Relaxed structures from a DFT study of Te on Au's site at the coherent twin boundary on (111) in Au (Fm-3m)

They can include metastable forms, forms that only their symmetry keeps from distorting, and reference structures, such as a clean host or a free molecule. Many lattices were held, and may come from another functional. Learned potentials proposed many of the starting structures, and made any amorphous part.

A periodic cell with the fault and a point defect at one site (167 Au and 1 Te atoms), relaxed in r2SCAN:
168
Lattice="8.7537 -5.054 0 0 10.108 0 0 0 33.4169" pbc="T T T"
Au 5.823 -3.362 2.311
Au 1.463 -0.845 2.312
Au 4.373 -0.838 2.335
Au 7.293 -0.848 2.335
Au 0 1.689 2.312
Au 2.931 1.692 2.311
Au 5.842 1.686 2.335
Au 1.461 4.206 2.335
Au 4.381 4.216 2.335
Au 7.291 4.209 2.312
Au 0 6.724 2.311
Au 2.912 6.74 2.335
Au 7.266 -4.195 4.667
Au 2.902 -1.676 4.729
Au 5.818 -1.679 4.711
Au 7.299 0.824 4.711
Au 1.488 0.859 4.667
Au 4.391 0.855 4.711
Au 0 3.351 4.729
Au 2.936 3.375 4.711
Au 5.851 3.378 4.729
Au 1.455 5.878 4.711
Au 4.363 5.909 4.711
Au 0 8.39 4.667
Au 4.357 -2.516 7.132
Au 7.244 -2.48 7.132
Te 0 0 7.132
Au 2.984 0.02 7.132
Au 5.836 0 7.132
Au 4.396 2.538 7.132
Au 7.279 2.46 7.132
Au 1.509 2.574 7.132
Au 0 5.032 7.132
Au 2.918 5.054 7.132
Au 5.77 5.074 7.132
Au 1.475 7.514 7.132
Au 2.902 -1.676 9.534
Au 0 3.351 9.534
Au 5.851 3.378 9.534
Au 7.266 -4.195 9.597
Au 5.818 -1.679 9.553
Au 7.299 0.824 9.553
Au 1.488 0.859 9.597
Au 4.391 0.855 9.553
Au 2.936 3.375 9.553
Au 1.455 5.878 9.553
Au 4.363 5.909 9.553
Au 0 8.39 9.597
Au 4.373 -0.838 11.929
Au 7.293 -0.848 11.929
Au 5.842 1.686 11.929
Au 1.461 4.206 11.929
Au 4.381 4.216 11.929
Au 2.912 6.74 11.929
Au 5.823 -3.362 11.952
Au 1.463 -0.845 11.952
Au 0 1.689 11.952
Au 2.931 1.692 11.952
Au 7.291 4.209 11.952
Au 0 6.724 11.952
Au 4.372 -2.524 14.314
Au 7.293 -2.526 14.321
Au 0 0 14.325
Au 2.92 0.001 14.321
Au 5.836 0 14.312
Au 1.46 2.528 14.321
Au 4.381 2.53 14.314
Au 7.295 2.525 14.321
Au 0 5.049 14.314
Au 2.918 5.054 14.312
Au 5.834 5.055 14.321
Au 1.459 7.579 14.321
Au 7.294 -4.211 16.699
Au 2.918 -1.685 16.696
Au 5.835 -1.684 16.693
Au 1.459 0.843 16.699
Au 4.378 0.843 16.693
Au 7.295 0.841 16.693
Au 0 3.37 16.696
Au 2.919 3.37 16.693
Au 5.835 3.369 16.696
Au 1.459 5.895 16.693
Au 4.376 5.897 16.693
Au 0 8.423 16.699
Au 5.834 -3.368 19.074
Au 1.46 -0.843 19.074
Au 4.376 -0.841 19.073
Au 7.294 -0.844 19.073
Au 0 1.685 19.074
Au 2.92 1.686 19.074
Au 5.838 1.684 19.073
Au 1.46 4.21 19.073
Au 4.377 4.213 19.073
Au 7.294 4.211 19.074
Au 0 6.736 19.074
Au 2.916 6.738 19.073
Au 4.376 -2.527 21.452
Au 7.295 -2.528 21.451
Au 0 0 21.452
Au 2.917 0 21.451
Au 5.836 0 21.451
Au 1.459 2.526 21.451
Au 4.377 2.527 21.452
Au 7.295 2.527 21.451
Au 0 5.053 21.452
Au 2.918 5.054 21.451
Au 5.836 5.054 21.451
Au 1.458 7.581 21.451
Au 7.294 -4.211 23.84
Au 2.914 -1.682 23.84
Au 5.836 -1.684 23.84
Au 1.46 0.843 23.84
Au 4.378 0.842 23.84
Au 7.294 0.842 23.84
Au 0 3.365 23.84
Au 2.918 3.37 23.84
Au 5.84 3.371 23.84
Au 1.46 5.896 23.84
Au 4.376 5.896 23.84
Au 0 8.422 23.84
Au 4.376 -2.527 26.228
Au 7.295 -2.528 26.23
Au 0 0 26.229
Au 2.917 0 26.23
Au 5.836 0 26.23
Au 1.459 2.526 26.23
Au 4.377 2.527 26.228
Au 7.295 2.527 26.23
Au 0 5.053 26.228
Au 2.918 5.054 26.23
Au 5.836 5.054 26.23
Au 1.458 7.581 26.23
Au 5.834 -3.368 28.607
Au 1.46 -0.843 28.606
Au 4.376 -0.841 28.607
Au 7.294 -0.844 28.607
Au 0 1.685 28.606
Au 2.92 1.686 28.607
Au 5.838 1.684 28.607
Au 1.46 4.21 28.607
Au 4.377 4.213 28.607
Au 7.294 4.211 28.606
Au 0 6.736 28.607
Au 2.916 6.738 28.607
Au 7.294 -4.211 30.981
Au 2.918 -1.685 30.985
Au 5.835 -1.684 30.988
Au 1.459 0.843 30.981
Au 4.378 0.843 30.988
Au 7.295 0.841 30.988
Au 0 3.37 30.985
Au 2.919 3.37 30.988
Au 5.835 3.369 30.985
Au 1.459 5.895 30.988
Au 4.376 5.897 30.988
Au 0 8.423 30.981
Au 4.372 -2.524 33.367
Au 7.293 -2.526 33.359
Au 0 0 33.356
Au 2.92 0.001 33.359
Au 5.836 0 33.369
Au 1.46 2.528 33.359
Au 4.381 2.53 33.367
Au 7.295 2.525 33.359
Au 0 5.049 33.367
Au 2.918 5.054 33.369
Au 5.834 5.055 33.359
Au 1.459 7.579 33.359

A periodic cell with the fault and a point defect at one site (167 Au and 1 Te atoms), relaxed in r2SCAN:
168
Lattice="8.7537 -5.054 0 0 10.108 0 0 0 33.4169" pbc="T T T"
Au 5.825 -3.362 2.329
Au 8.726 -3.353 2.284
Au 4.371 -0.839 2.334
Au 7.283 -0.837 2.329
Au 2.946 1.701 2.284
Au 5.846 1.692 2.329
Au 1.459 4.204 2.334
Au 4.388 4.217 2.329
Au 7.301 4.215 2.334
Au 0.001 6.726 2.329
Au 2.917 6.726 2.329
Au 1.459 9.234 2.284
Au 5.833 -1.683 4.736
Au 8.723 -1.638 4.738
Au 4.433 0.845 4.738
Au 7.295 0.842 4.736
Au 8.728 3.32 4.738
Au 2.948 3.416 4.738
Au 5.839 3.371 4.736
Au 1.459 5.893 4.736
Au 4.377 5.896 4.736
Au 7.239 5.899 4.738
Au 2.944 8.374 4.738
Te 1.459 0.842 4.765
Au 4.388 -2.534 7.156
Au 7.295 -2.527 7.153
Au 2.952 -0.019 7.211
Au 5.847 -0.006 7.156
Au 4.376 2.527 7.153
Au 7.284 2.52 7.156
Au 1.459 2.566 7.211
Au 5.824 5.048 7.156
Au 8.72 5.035 7.211
Au 0 5.067 7.156
Au 2.918 5.067 7.156
Au 1.459 7.582 7.153
Au 7.286 -4.204 9.562
Au 5.829 -1.681 9.554
Au 8.743 -1.681 9.562
Au 1.459 0.842 9.565
Au 4.385 0.85 9.562
Au 7.295 0.842 9.553
Au 2.929 3.373 9.562
Au 5.842 3.373 9.554
Au 1.459 5.889 9.554
Au 4.377 5.896 9.553
Au 0.002 8.412 9.562
Au 2.915 8.412 9.562
Au 5.834 -3.367 11.934
Au 1.459 -0.842 11.938
Au 4.375 -0.841 11.936
Au 7.292 -0.842 11.934
Au 0 1.684 11.938
Au 2.918 1.684 11.938
Au 5.837 1.687 11.934
Au 1.459 4.209 11.936
Au 4.38 4.212 11.934
Au 7.297 4.213 11.936
Au 0.001 6.736 11.934
Au 2.917 6.736 11.934
Au 4.376 -2.527 14.31
Au 7.295 -2.527 14.313
Au 0.001 0 14.317
Au 2.917 0 14.317
Au 5.836 0 14.31
Au 1.459 2.526 14.317
Au 4.376 2.527 14.313
Au 7.295 2.527 14.31
Au 0 5.054 14.31
Au 2.918 5.054 14.31
Au 5.836 5.054 14.31
Au 1.459 7.582 14.313
Au 7.294 -4.212 16.691
Au 2.919 -1.685 16.691
Au 5.836 -1.685 16.689
Au 1.459 0.842 16.694
Au 4.378 0.842 16.691
Au 7.295 0.842 16.688
Au 0 3.37 16.691
Au 2.918 3.37 16.691
Au 5.836 3.369 16.689
Au 1.459 5.897 16.689
Au 4.377 5.896 16.688
Au -0.001 8.423 16.691
Au 5.836 -3.369 19.067
Au 1.459 -0.842 19.069
Au 4.376 -0.842 19.068
Au 7.294 -0.842 19.067
Au 0 1.684 19.069
Au 2.917 1.684 19.069
Au 5.836 1.685 19.067
Au 1.459 4.211 19.068
Au 4.377 4.212 19.067
Au 7.295 4.212 19.068
Au 0 6.738 19.067
Au 2.918 6.738 19.067
Au 7.294 -2.526 21.444
Au -0.001 0 21.445
Au 2.919 0 21.445
Au 5.836 0.002 21.445
Au 8.752 -0.001 21.445
Au 1.459 2.528 21.445
Au 4.378 2.528 21.444
Au 7.296 2.526 21.445
Au 2.919 5.053 21.445
Au 5.836 5.056 21.445
Au 1.459 7.58 21.444
Au 4.375 7.58 21.445
Au 7.296 -4.212 23.833
Au 2.917 -1.684 23.833
Au 5.836 -1.685 23.833
Au 1.459 0.842 23.832
Au 4.376 0.842 23.833
Au 7.295 0.842 23.834
Au 0.001 3.368 23.833
Au 2.917 3.368 23.833
Au 5.836 3.369 23.833
Au 1.459 5.896 23.833
Au 4.377 5.896 23.834
Au 0.001 8.424 23.833
Au 7.293 -2.526 26.221
Au -0.001 0 26.22
Au 2.918 0 26.22
Au 5.836 0.002 26.222
Au 8.752 -0.001 26.222
Au 1.459 2.528 26.22
Au 4.378 2.528 26.221
Au 7.297 2.526 26.222
Au 2.919 5.053 26.222
Au 5.836 5.056 26.222
Au 1.459 7.579 26.221
Au 4.375 7.58 26.222
Au 5.835 -3.368 28.601
Au 1.459 -0.843 28.596
Au 4.376 -0.842 28.598
Au 7.294 -0.843 28.601
Au -0.001 1.685 28.596
Au 2.918 1.685 28.596
Au 5.836 1.686 28.601
Au 1.459 4.211 28.598
Au 4.378 4.211 28.601
Au 7.296 4.212 28.598
Au 0.001 6.738 28.601
Au 2.917 6.738 28.601
Au 7.293 -4.211 30.975
Au 5.831 -1.682 30.98
Au 8.752 -1.684 30.975
Au 1.459 0.842 30.97
Au 4.378 0.843 30.975
Au 7.295 0.842 30.979
Au 2.919 3.37 30.975
Au 5.841 3.372 30.98
Au 1.459 5.891 30.98
Au 4.377 5.896 30.979
Au 0 8.422 30.975
Au 2.918 8.422 30.975
Au 7.282 -2.519 33.345
Au 2.921 -0.002 33.344
Au 1.459 2.53 33.344
Au 4.39 2.535 33.345
Au 8.751 5.052 33.344
Au 1.459 7.566 33.345
Au 5.834 0.004 33.364
Au 8.751 -0.004 33.364
Au 7.3 2.527 33.364
Au 2.921 5.05 33.364
Au 5.838 5.058 33.364
Au 4.372 7.581 33.364

A periodic cell with the fault and a point defect at one site (167 Au and 1 Te atoms), relaxed in r2SCAN:
168
Lattice="8.7537 -5.054 0 0 10.108 0 0 0 33.4169" pbc="T T T"
Au 5.836 -3.369 2.353
Au 8.698 -3.369 2.353
Au 4.405 -0.891 2.353
Au 7.295 -0.842 2.353
Te 2.918 1.685 2.356
Au 5.892 1.685 2.353
Au 7.295 4.212 2.353
Au 1.431 4.26 2.353
Au 4.405 4.26 2.353
Au 0 6.739 2.353
Au 2.918 6.738 2.353
Au 1.431 9.217 2.353
Au 2.918 -1.684 4.757
Au 5.845 -1.691 4.759
Au 1.429 0.825 4.804
Au 4.407 0.825 4.804
Au 7.305 0.837 4.759
Au 0.001 3.369 4.757
Au 2.918 3.404 4.804
Au 5.835 3.369 4.757
Au 8.744 3.363 4.759
Au 1.458 5.907 4.759
Au 4.378 5.907 4.759
Au 7.285 5.891 4.759
Au 4.38 -2.525 7.153
Au 7.296 -2.531 7.153
Au 2.918 -0.003 7.168
Au 5.847 -0.006 7.169
Au 1.456 2.529 7.168
Au 4.38 2.529 7.168
Au 7.294 2.523 7.153
Au 8.743 5.048 7.169
Au 0.003 5.055 7.153
Au 2.918 5.067 7.169
Au 5.832 5.055 7.153
Au 1.456 7.583 7.153
Au 7.294 -4.211 9.549
Au 5.835 -1.685 9.549
Au 8.751 -1.683 9.545
Au 7.295 0.843 9.549
Au 5.839 3.371 9.545
Au 1.458 5.896 9.549
Au 4.378 5.896 9.549
Au 0 8.423 9.549
Au 2.918 8.42 9.545
Au 1.459 0.843 9.55
Au 4.376 0.843 9.55
Au 2.918 3.369 9.55
Au 5.836 -3.369 11.924
Au 1.46 -0.842 11.925
Au 4.376 -0.842 11.925
Au 7.295 -0.842 11.927
Au 0.001 1.685 11.925
Au 2.918 1.685 11.929
Au 5.835 1.685 11.925
Au 1.459 4.211 11.925
Au 4.377 4.211 11.925
Au 7.295 4.212 11.927
Au 0 6.739 11.924
Au 2.918 6.739 11.927
Au 4.377 -2.527 14.304
Au 7.295 -2.528 14.304
Au 0.001 0.001 14.305
Au 2.918 0 14.306
Au 5.835 0.001 14.305
Au 1.459 2.527 14.306
Au 4.377 2.527 14.306
Au 7.295 2.526 14.304
Au 0.001 5.054 14.304
Au 2.918 5.053 14.305
Au 5.835 5.054 14.304
Au 1.458 7.581 14.304
Au 7.295 -4.211 16.682
Au 2.918 -1.685 16.683
Au 5.835 -1.685 16.682
Au 1.459 0.843 16.684
Au 4.376 0.843 16.684
Au 7.295 0.843 16.682
Au 0 3.369 16.683
Au 2.918 3.369 16.684
Au 5.836 3.369 16.683
Au 1.458 5.896 16.682
Au 4.377 5.896 16.682
Au 0.001 8.423 16.682
Au 5.836 -3.369 19.062
Au 1.458 -0.843 19.062
Au 4.377 -0.843 19.062
Au 7.295 -0.843 19.062
Au -0.001 1.684 19.062
Au 2.918 1.685 19.063
Au 5.836 1.684 19.062
Au 1.459 4.212 19.062
Au 4.377 4.212 19.062
Au 7.294 4.211 19.062
Au 0 6.739 19.062
Au 2.918 6.739 19.062
Au 4.377 -2.527 21.44
Au 7.295 -2.528 21.44
Au 0 0 21.44
Au 2.918 0 21.44
Au 5.835 0 21.44
Au 1.459 2.527 21.44
Au 4.376 2.527 21.44
Au 7.295 2.526 21.44
Au 0.001 5.054 21.44
Au 2.918 5.054 21.44
Au 5.835 5.054 21.44
Au 1.459 7.581 21.44
Au 7.294 -4.211 23.831
Au 2.918 -1.684 23.829
Au 5.835 -1.685 23.831
Au 1.458 0.842 23.829
Au 4.378 0.842 23.829
Au 7.295 0.843 23.831
Au 0 3.369 23.829
Au 2.918 3.37 23.829
Au 5.835 3.369 23.829
Au 1.458 5.896 23.831
Au 4.378 5.896 23.831
Au 0.001 8.423 23.831
Au 4.376 -2.527 26.221
Au 7.295 -2.526 26.221
Au 0.001 0 26.219
Au 2.918 0 26.218
Au 5.835 0 26.219
Au 1.459 2.527 26.218
Au 4.377 2.527 26.218
Au 7.295 2.528 26.221
Au -0.001 5.054 26.221
Au 2.918 5.053 26.219
Au 5.837 5.054 26.221
Au 1.46 7.581 26.221
Au 5.836 -3.369 28.598
Au 8.752 -3.369 28.596
Au 4.377 -0.844 28.596
Au 7.292 -0.84 28.6
Au 2.918 1.685 28.593
Au 5.837 1.685 28.596
Au 1.458 4.213 28.596
Au 4.378 4.213 28.596
Au 7.298 4.214 28.6
Au 0 6.739 28.598
Au 2.918 6.735 28.6
Au 1.458 9.264 28.596
Au 7.296 -4.209 30.981
Au 5.833 -1.685 30.981
Au 8.743 -1.678 30.966
Au 1.456 0.841 30.966
Au 4.38 0.841 30.966
Au 7.294 0.845 30.981
Au 2.918 3.373 30.966
Au 5.847 3.376 30.966
Au 1.457 5.894 30.981
Au 4.379 5.894 30.981
Au 0.003 8.423 30.981
Au 2.918 8.411 30.966
Au 2.918 -0.034 33.32
Au 1.429 2.544 33.32
Au 4.406 2.544 33.32
Au 7.285 -2.522 33.364
Au 0.001 0.001 33.367
Au 5.835 0.001 33.367
Au 8.744 0.006 33.364
Au 7.305 2.532 33.364
Au 2.918 5.053 33.367
Au 5.845 5.06 33.364
Au 1.459 7.57 33.364
Au 4.377 7.57 33.364

A periodic cell with the fault and a point defect at one site (167 Au and 1 Te atoms), relaxed in r2SCAN:
168
Lattice="8.7537 -5.054 0 0 10.108 0 0 0 33.4169" pbc="T T T"
Au 5.837 -3.37 2.373
Au 1.489 -0.859 2.42
Au 4.387 -0.847 2.376
Au 7.294 -0.832 2.376
Au 0 1.719 2.42
Au 2.917 1.684 2.373
Au 5.827 1.679 2.376
Au 1.46 4.222 2.376
Au 4.367 4.207 2.376
Au 7.265 4.195 2.42
Au 0 6.74 2.373
Au 2.927 6.733 2.376
Au 7.292 -4.21 4.774
Au 2.929 -1.691 4.774
Au 5.839 -1.684 4.759
Au 1.462 0.844 4.774
Au 4.376 0.839 4.759
Au 7.293 0.845 4.759
Au 0 3.382 4.774
Au 2.915 3.37 4.759
Au 5.825 3.363 4.774
Au 1.461 5.899 4.759
Au 4.378 5.893 4.759
Au 0 8.42 4.774
Au 4.378 -2.528 7.151
Au 7.294 -2.526 7.156
Au 0 0 7.159
Au 2.919 0.001 7.156
Au 5.836 0 7.153
Au 1.46 2.528 7.156
Au 4.375 2.526 7.151
Au 7.295 2.526 7.156
Au 0 5.056 7.151
Au 2.918 5.054 7.153
Au 5.835 5.054 7.156
Au 1.459 7.58 7.156
Au 7.294 -4.211 9.545
Au 2.918 -1.685 9.542
Au 5.835 -1.684 9.542
Au 1.459 0.843 9.545
Au 4.377 0.843 9.542
Au 7.295 0.842 9.542
Au 0 3.369 9.542
Au 2.919 3.37 9.542
Au 5.836 3.369 9.542
Au 1.459 5.896 9.542
Au 4.376 5.897 9.542
Au 0 8.423 9.545
Au 5.836 -3.369 11.922
Au 1.459 -0.842 11.922
Au 4.376 -0.841 11.921
Au 7.294 -0.844 11.921
Au 0 1.685 11.922
Au 2.918 1.685 11.922
Au 5.837 1.685 11.921
Au 1.46 4.21 11.921
Au 4.378 4.213 11.921
Au 7.295 4.212 11.922
Au 0 6.738 11.922
Au 2.916 6.739 11.921
Au 4.376 -2.527 14.3
Au 7.295 -2.528 14.3
Au 0 0 14.3
Au 2.917 0 14.3
Au 5.836 0 14.299
Au 1.459 2.526 14.3
Au 4.377 2.527 14.3
Au 7.295 2.527 14.3
Au 0 5.053 14.3
Au 2.918 5.054 14.299
Au 5.836 5.054 14.3
Au 1.458 7.581 14.3
Au 7.295 -4.212 16.679
Au 2.917 -1.684 16.679
Au 5.837 -1.684 16.678
Au 1.459 0.842 16.679
Au 4.377 0.841 16.678
Au 7.294 0.843 16.678
Au 0 3.368 16.679
Au 2.917 3.37 16.678
Au 5.837 3.37 16.679
Au 1.46 5.897 16.678
Au 4.377 5.895 16.678
Au 0 8.424 16.679
Au 5.836 -3.37 19.056
Au 1.458 -0.842 19.057
Au 4.377 -0.842 19.057
Au 7.294 -0.842 19.057
Au 0 1.684 19.057
Au 2.917 1.684 19.056
Au 5.836 1.684 19.057
Au 1.459 4.212 19.057
Au 4.377 4.212 19.057
Au 7.295 4.212 19.057
Au 0 6.739 19.056
Au 2.918 6.738 19.057
Au 4.378 -2.527 21.434
Au 7.295 -2.526 21.434
Au 0 0 21.434
Au 2.919 0 21.434
Au 5.836 0 21.436
Au 1.459 2.528 21.434
Au 4.376 2.527 21.434
Au 7.294 2.526 21.434
Au 0 5.055 21.434
Au 2.918 5.054 21.436
Au 5.835 5.054 21.434
Au 1.46 7.58 21.434
Au 7.295 -4.212 23.822
Au 2.918 -1.685 23.823
Au 5.837 -1.685 23.825
Au 1.459 0.842 23.822
Au 4.376 0.842 23.825
Au 7.295 0.843 23.825
Au 0 3.37 23.823
Au 2.917 3.369 23.825
Au 5.835 3.369 23.823
Au 1.459 5.897 23.825
Au 4.378 5.896 23.825
Au 0 8.424 23.822
Au 4.374 -2.525 26.215
Au 7.294 -2.526 26.211
Au 0 0 26.208
Au 2.919 0 26.211
Au 5.836 0 26.213
Au 1.46 2.528 26.211
Au 4.38 2.529 26.215
Au 7.294 2.526 26.211
Au 0 5.05 26.215
Au 2.918 5.054 26.213
Au 5.834 5.054 26.211
Au 1.46 7.58 26.211
Au 5.825 -3.363 28.581
Au 1.462 -0.844 28.581
Au 4.376 -0.839 28.596
Au 7.293 -0.844 28.596
Au 0 1.688 28.581
Au 2.929 1.691 28.581
Au 5.839 1.684 28.596
Au 1.461 4.21 28.596
Au 4.378 4.215 28.596
Au 7.292 4.21 28.581
Au 0 6.726 28.581
Au 2.915 6.738 28.596
Au 7.265 -4.195 30.936
Au 1.489 0.859 30.936
Au 0 8.389 30.936
Au 2.917 -1.684 30.983
Au 5.827 -1.679 30.98
Au 4.386 0.847 30.98
Au 7.294 0.832 30.98
Au 0 3.368 30.983
Au 2.927 3.375 30.98
Au 5.837 3.37 30.983
Au 1.46 5.886 30.98
Au 4.367 5.901 30.98
Au 4.377 -2.527 33.386
Au 7.267 -2.478 33.386
Te 0 0 33.387
Au 2.974 0 33.386
Au 5.836 0 33.387
Au 4.377 2.527 33.386
Au 7.267 2.478 33.386
Au 1.487 2.575 33.386
Au 0 5.054 33.386
Au 2.918 5.054 33.387
Au 5.78 5.054 33.386
Au 1.487 7.532 33.386
